| compound | system | functional | outward z-displacement of H at time 1.95 fs [Å] | outward z-displacement of H at time 4.07 fs [Å] | outward z-displacement of H at time 6.24 fs [Å] | outward z-displacement of H at time 10.89 fs [Å] | outward z-displacement of H at time 17.52 fs [Å] | outward z-displacement of H at time 27.1 fs [Å] |
|---|---|---|---|---|---|---|---|---|
| HCl-treated Si(110) (starting termination of one H per top Si, uptake of 1.6 HCl per nm²) | recoil ejection of H from the surface, individual trajectory of hydrogen recoiling perpendicularly outward from 1.12 Å below the slab's highest atom, initial kinetic energy 4.086 eV, 1 H–Si bond to the surface, 0 K, 1.25 nm² cell | r²SCAN molecular dynamics | 0.54 | 1.07 | 1.50 | 2.06 | 2.53 | 3.03 |